Computed values

r²SCAN predicts that KTaCl2F4 (P42/mcm) has an electron density of states mass of 15 m_e, an effective density of conduction states at 300 K of 1.4e+21 per cm³, a distance to the next conduction band of 0.00 eV, a hole mass of 9.0 m_e, a hole density of states mass of 19 m_e and an effective density of valence states at 300 K of 2e+21 per cm³. r2SCAN+rVV10 predicts that triclinic C22H16N2O2 (P-1, No. 2) has an electron density of states mass of 2.6 m_e, an effective density of conduction states at 300 K of 1e+20 per cm³, a distance to the next conduction band of 1.15 eV, a hole mass of 12 m_e, a hole density of states mass of 8.3 m_e and an effective density of valence states at 300 K of 6e+20 per cm³. r2SCAN+U gives monoclinic Mo2VNaO8 (C2/m, No. 12) an electron density of states mass of 3.6 m_e, an effective density of conduction states at 300 K of 1.7e+20 per cm³, a distance to the next conduction band of its spin of 0.64 eV, a distance to the conduction bottom of the other spin of 0.55 eV, a hole mass of 5.6 m_e and a hole density of states mass of 6.0 m_e. r²SCAN predicts that CaCu(CO3)2 (P-1) has an electron density of states mass of 18 m_e, an effective density of conduction states at 300 K of 1.9e+21 per cm³, a distance to the next conduction band of its spin of 3.45 eV, a distance to the conduction bottom of the other spin of 3.45 eV, a hole mass of 4.3 m_e and a hole density of states mass of 2.8 m_e. r2SCAN+rVV10 gives trigonal Lu3SCl7 (P3m1, No. 156) an electron density of states mass of 2.2 m_e, an effective density of conduction states at 300 K of 8.2e+19 per cm³, a distance to the next conduction band of 0.00 eV, a hole mass of 8.6 m_e, a hole density of states mass of 12 m_e and an effective density of valence states at 300 K of 1e+21 per cm³. r²SCAN gives orthorhombic Na2GeOS2 (Cmc21, No. 36) an electron density of states mass of 0.43 m_e, an effective density of conduction states at 300 K of 7e+18 per cm³, a distance to the next conduction band of 1.72 eV, a hole mass of 1.9 m_e, a hole density of states mass of 1.9 m_e and an effective density of valence states at 300 K of 6.8e+19 per cm³. r2SCAN+U+rVV10 predicts that triclinic TiK2RbCl6 (P1, No. 1) has an electron density of states mass of 11 m_e, an effective density of conduction states at 300 K of 8.7e+20 per cm³, a distance to the next conduction band of its spin of 0.02 eV, a distance to the conduction bottom of the other spin of 0.63 eV, a hole mass of 24 m_e and a hole density of states mass of 10 m_e. r2SCAN+rVV10 predicts that monoclinic Sn2ZnBaS6 (C2/c, No. 15) has an electron density of states mass of 0.45 m_e, an effective density of conduction states at 300 K of 7.5e+18 per cm³, a distance to the next conduction band of 0.36 eV, a hole mass of 1.0 m_e, a hole density of states mass of 1.2 m_e and an effective density of valence states at 300 K of 3.1e+19 per cm³. r2SCAN+rVV10 predicts that rhombohedral Li2RbAsI6 (R-3, No. 148) has an electron density of states mass of 7.4 m_e, an effective density of conduction states at 300 K of 5.1e+20 per cm³, a distance to the next conduction band of 0.00 eV, a hole mass of 3.2 m_e, a hole density of states mass of 9.8 m_e and an effective density of valence states at 300 K of 7.7e+20 per cm³. r2SCAN+U gives rhombohedral WMnCa2O6 (R3, No. 146) an electron density of states mass of 7.3 m_e, an effective density of conduction states at 300 K of 4.9e+20 per cm³, a distance to the next conduction band of its spin of 0.04 eV, a hole mass of 8.9 m_e, a hole density of states mass of 13 m_e and an effective density of valence states at 300 K of 1.1e+21 per cm³. r2SCAN+rVV10 predicts that rhombohedral RaAsH (R3m, No. 160) has an electron density of states mass of 1.1 m_e, an effective density of conduction states at 300 K of 3.1e+19 per cm³, a distance to the next conduction band of 2.76 eV, a hole mass of 0.52 m_e, a hole density of states mass of 0.91 m_e and an effective density of valence states at 300 K of 2.2e+19 per cm³. r²SCAN predicts that cubic Sc5Gd3O12 (Ia-3d, No. 230) has an electron density of states mass of 1.1 m_e, an effective density of conduction states at 300 K of 2.8e+19 per cm³, a distance to the next conduction band of its spin of 0.30 eV, a hole mass of 15 m_e, a hole density of states mass of 13 m_e and an effective density of valence states at 300 K of 1.2e+21 per cm³. r²SCAN gives monoclinic AlLiNaF5 (C2/c, No. 15) an electron density of states mass of 0.61 m_e, an effective density of conduction states at 300 K of 1.2e+19 per cm³, a distance to the next conduction band of 3.09 eV, a hole mass of 8.5 m_e, a hole density of states mass of 8.5 m_e and an effective density of valence states at 300 K of 6.2e+20 per cm³. r²SCAN predicts that monoclinic AlBa2F7 (C2/c, No. 15) has an electron density of states mass of 0.54 m_e, an effective density of conduction states at 300 K of 9.8e+18 per cm³, a distance to the next conduction band of 0.99 eV, a hole mass of 20 m_e, a hole density of states mass of 16 m_e and an effective density of valence states at 300 K of 1.6e+21 per cm³. r²SCAN predicts that MgSnSiO5 (C2/c) has an electron density of states mass of 0.38 m_e, an effective density of conduction states at 300 K of 5.9e+18 per cm³, a distance to the next conduction band of 3.08 eV, a hole mass of 2.6 m_e, a hole density of states mass of 2.8 m_e and an effective density of valence states at 300 K of 1.2e+20 per cm³. r2SCAN+rVV10 gives orthorhombic In2BaSe2S2 (Cccm, No. 66) an electron density of states mass of 0.30 m_e, an effective density of conduction states at 300 K of 4.2e+18 per cm³, a distance to the next conduction band of 0.68 eV, a hole mass of 0.97 m_e, a hole density of states mass of 1.6 m_e and an effective density of valence states at 300 K of 4.9e+19 per cm³. r2SCAN+rVV10 gives rhombohedral TiLa3K3S8 (R-3m, No. 166) an electron density of states mass of 1.9 m_e, an effective density of conduction states at 300 K of 6.7e+19 per cm³, a distance to the next conduction band of 0.09 eV, a hole mass of 1.4 m_e, a hole density of states mass of 2.8 m_e and an effective density of valence states at 300 K of 1.2e+20 per cm³. r2SCAN+rVV10 gives C20H16N14Ni (P-1) an electron density of states mass of 7.2 m_e, an effective density of conduction states at 300 K of 4.8e+20 per cm³, a distance to the next conduction band of its spin of 0.12 eV, a distance to the conduction bottom of the other spin of 0.04 eV, a hole density of states mass of 12 m_e and an effective density of valence states at 300 K of 1e+21 per cm³. r2SCAN+rVV10 predicts that monoclinic ZrCl4 (P2/c, No. 13) has an electron density of states mass of 6.9 m_e, an effective density of conduction states at 300 K of 4.5e+20 per cm³, a distance to the next conduction band of 0.00 eV, a hole mass of 2.6 m_e, a hole density of states mass of 5.3 m_e and an effective density of valence states at 300 K of 3.1e+20 per cm³. r²SCAN gives rhombohedral OsK4O6 (R-3c, No. 167) an electron density of states mass of 15 m_e, an effective density of conduction states at 300 K of 1.4e+21 per cm³, a distance to the next conduction band of 0.00 eV, a hole mass of 23 m_e, a hole density of states mass of 21 m_e and an effective density of valence states at 300 K of 2.3e+21 per cm³. r²SCAN predicts that monoclinic Al2Sr3N4 (C2/c, No. 15) has an electron density of states mass of 1.7 m_e, an effective density of conduction states at 300 K of 5.6e+19 per cm³, a distance to the next conduction band of 0.06 eV, a hole mass of 1.6 m_e, a hole density of states mass of 3.0 m_e and an effective density of valence states at 300 K of 1.3e+20 per cm³. r2SCAN+rVV10 predicts that monoclinic UTl2RbBr8 (P2/m, No. 10) has an electron density of states mass of 14 m_e, an effective density of conduction states at 300 K of 1.3e+21 per cm³, a distance to the next conduction band of its spin of 0.00 eV, a hole mass of 5.5 m_e, a hole density of states mass of 7.8 m_e and an effective density of valence states at 300 K of 5.5e+20 per cm³. r²SCAN predicts that monoclinic UScPb2S6 (P21/c, No. 14) has an electron density of states mass of 1.7 m_e, an effective density of conduction states at 300 K of 5.7e+19 per cm³, a distance to the next conduction band of its spin of 0.00 eV, a hole density of states mass of 19 m_e, an effective density of valence states at 300 K of 2.1e+21 per cm³ and a distance to the next valence band of its spin of 0.00 eV. r2SCAN+rVV10 predicts that monoclinic Np2LiNa3Se6 (C2/m, No. 12) has an electron density of states mass of 21 m_e, an effective density of conduction states at 300 K of 2.4e+21 per cm³, a distance to the next conduction band of its spin of 0.05 eV, a hole mass of 10 m_e, a hole density of states mass of 6.0 m_e and an effective density of valence states at 300 K of 3.7e+20 per cm³. r²SCAN gives monoclinic Sn2BaO3 (C2/c, No. 15) an electron density of states mass of 2.6 m_e, an effective density of conduction states at 300 K of 1e+20 per cm³, a distance to the next conduction band of 0.80 eV, a hole mass of 0.76 m_e, a hole density of states mass of 1.9 m_e and an effective density of valence states at 300 K of 6.5e+19 per cm³. r2SCAN+rVV10 gives C10H28N32O8 (P-1) an electron density of states mass of 10 m_e, an effective density of conduction states at 300 K of 7.9e+20 per cm³, a distance to the next conduction band of 0.00 eV, a hole mass of 14 m_e, a hole density of states mass of 8.3 m_e and an effective density of valence states at 300 K of 6e+20 per cm³. r2SCAN+rVV10 predicts that orthorhombic AuRbS (Cmcm, No. 63) has an electron density of states mass of 0.78 m_e, an effective density of conduction states at 300 K of 1.7e+19 per cm³, a distance to the next conduction band of 0.14 eV, a hole mass of 1.1 m_e, a hole density of states mass of 1.2 m_e and an effective density of valence states at 300 K of 3.5e+19 per cm³. r²SCAN predicts that orthorhombic GaKH2 (Pnma, No. 62) has an electron density of states mass of 0.88 m_e, an effective density of conduction states at 300 K of 2.1e+19 per cm³, a distance to the next conduction band of 0.00 eV, a hole mass of 0.31 m_e, a hole density of states mass of 2.0 m_e and an effective density of valence states at 300 K of 7.2e+19 per cm³. r2SCAN+rVV10 predicts that cubic GdLiFr2At6 (Fm-3m, No. 225) has an electron density of states mass of 27 m_e, an effective density of conduction states at 300 K of 3.4e+21 per cm³, a distance to the next conduction band of its spin of 0.04 eV, a hole mass of 1.0 m_e, a hole density of states mass of 4.2 m_e and an effective density of valence states at 300 K of 2.2e+20 per cm³. r²SCAN gives tetragonal CuAgSO4 (I-4, No. 82) an electron density of states mass of 0.56 m_e, an effective density of conduction states at 300 K of 1.1e+19 per cm³, a distance to the next conduction band of 4.24 eV, a hole mass of 3.2 m_e, a hole density of states mass of 3.5 m_e and an effective density of valence states at 300 K of 1.7e+20 per cm³. r2SCAN+rVV10 predicts that orthorhombic HgLiCsS2 (Cmme, No. 67) has an electron density of states mass of 0.54 m_e, an effective density of conduction states at 300 K of 9.9e+18 per cm³, a distance to the next conduction band of 0.08 eV, a hole mass of 1.9 m_e, a hole density of states mass of 2.6 m_e and an effective density of valence states at 300 K of 1.1e+20 per cm³. r2SCAN+rVV10 gives trigonal ReLiRbBr6 (P-31c, No. 163) an electron density of states mass of 9.0 m_e, an effective density of conduction states at 300 K of 6.8e+20 per cm³, a distance to the next conduction band of its spin of 0.00 eV, a hole mass of 5.5 m_e, a hole density of states mass of 4.8 m_e and an effective density of valence states at 300 K of 2.7e+20 per cm³.